Computed values

formula, symmetry, functional, shear modulus [GPa], Young's modulus [GPa]
LiMgInSe3, #8, r²SCAN+rVV10, 15, 40
YPd4Si2, #62, r2SCAN, 44, 119
InAlP2, #115, r2SCAN, 42, 107
Ba2IrO4, #139, r²SCAN+rVV10, 59, 154
GdCd3, P63/mmc, r2SCAN, 18, 48
Sr8Pd23PtO32, #119, r2SCAN, 71, 186
PtSnSe, #198, r2SCAN, 61, 156
Nb3Mo2Ru, #65, r2SCAN, 92, 244
CuAgAu2, #123, LDA, 38, 106
LaIn5, #71, r2SCAN, 23, 59
Mg2GaSbN4, Pmn21, r2SCAN, 75, 191
CaPdF4, #140, r²SCAN+rVV10, 35, 94